Simulation summary

r²SCAN gives PdRhF6 (R-3) (remark: may be too low, without LO-TO splitting) a maximum phonon frequency of 566 cm⁻¹.